DFT results

At the PBEsol on HSE06 geometries level, interstitial B in monoclinic HfO2 (P21/c) (charge 0, spin 1/2, about C1 symmetry, nucleus: Hf with 7 O at 2.04 to 2.24 Å, 3.22 Å from the atom with the most spin) (remark: hardly checked against measurements for such a metal; this charge is never the stable one; the orbital term is left out, and may be large; the isotropic part lacks core polarization) shows an isotropic ¹⁷⁷Hf hyperfine coupling a of 24.0 MHz and an axial ¹⁷⁷Hf hyperfine coupling b (A∥ = a + 2b) of 1.09 MHz.

At the r2SCAN on HSE06 geometries level, an O vacancy adjacent to an O vacancy in HfSiO₄ (I4₁/amd) (charge -3, spin 1/2, about C1 symmetry, nucleus: Hf with 6 O at 2.11 to 2.68 Å and 1 Hf at 3.06 Å, 3.06 Å from the atom with the most spin) (remark: hardly checked against measurements for such a metal; the orbital term is left out, and may be large; the isotropic part lacks core polarization) shows an isotropic ¹⁷⁷Hf hyperfine coupling a of 106 MHz and an axial ¹⁷⁷Hf hyperfine coupling b (A∥ = a + 2b) of 8.06 MHz.

At the PBEsol on HSE06 geometries level, a vacancy of O in HfZrO4 (Pc) (polar orthorhombic phase, Hf and Zr in alternate (001) planes, charge -1, spin 1/2, on the O site with 2 Hf and 2 Zr at a mean 2.19 Å, about C1 symmetry, nucleus: Hf with 7 O at 2.04 to 2.23 Å, 3.93 Å from the atom with the most spin) (remark: hardly checked against measurements for such a metal; the isotropic part lacks core polarization) shows an isotropic ¹⁷⁷Hf hyperfine coupling a of 7.49 MHz and an axial ¹⁷⁷Hf hyperfine coupling b (A∥ = a + 2b) of 0.35 MHz.